r²SCAN+rVV10 gives Cs₂Se₂O₅ (Cm, #8) an elastic stiffness C46 of 3.8 GPa.